We ran r2SCAN+rVV10 on Sn₂SrAs₂ (space group R-3m, no. 166) and found that its energy of formation is -0.66 eV/atom.

When Nb₄Rh₂O₁₅ (space group C2/c, no. 15) is calculated with DFT-r2SCAN, the energy of formation is -2.08 eV/atom.